Simulation summary

DFT-PBEsol gives the band of the umbrella of CH3 bonded to Ge (one mode per cell) at the reacting site before the step CH3* + H* → CH4(g) (at two bonded surface atoms (Ge-CH3 and Ge-H)) on otherwise H-covered Si(110) (1.3 nm² cell) (remark: not checked against measurements; rough, from few k-points) an IR intensity per cell summed over both in-plane directions of 13 km/mol. RPBE on r2SCAN geometries gives Cd impurity in cubic RuAl [Pm-3m, No. 221] (chemical-potential range limited by precipitation of the pure elements or by vacancies forming spontaneously, without other compounds as competing phases) (remark: the same calculation in r2SCAN missed its lab check; this route is in doubt) an equilibrium Ea for Ru-vacancy-assisted diffusion from the ground-state site, Ru-rich of 3.62 eV, a Ru-rich equilibrium activation enthalpy of diffusion via V_Al, with its most stable site as the zero of energy of 5.57 eV, an Al-rich equilibrium activation enthalpy of diffusion via V_Ru, with its most stable site as the zero of energy of 2.35 eV and an equilibrium Ea for Al-vacancy-assisted diffusion from the ground-state site, Al-rich of 9.38 eV.